Computed values

Compound, Symmetry, Functional, Heat of formation [eV/atom]
SiCN2, Pmn21, r2SCAN meta-GGA, -0.07
K2Pd3Te4, #69, r2SCAN meta-GGA, -0.71
NbMo, #221, RPA@r2SCAN, -0.12
PdS6F2, C2/m, rVV10, -0.55
AgZn2AlS4, I-42m, r2SCAN+D4, -0.99
Ba3PbSn2O9, #164, HSE06 hybrid DFT, -2.06
K2AcSbTe4, #10, PET-OMat-S (machine-learned potential), -1.00
Pb2GeSn, P3m1, r2SCAN meta-GGA, 0.20
TaTi3C4, #221, r2SCAN+SOC, -1.03
ScRhZnCd3, #160, AM05, -0.15
NiO2F, #20, DFT (PBEsol), -0.76
Co3ZnAl2, #123, DFT (PBEsol), -0.43